First-principles data

- CoPdAu2Ni3 (Imm2): PET-OMat-S (machine-learned potential) energy of mixing from CoPd3Ni3 and CoAu3Ni3 in the Imm2 structure 0.302 meV/atom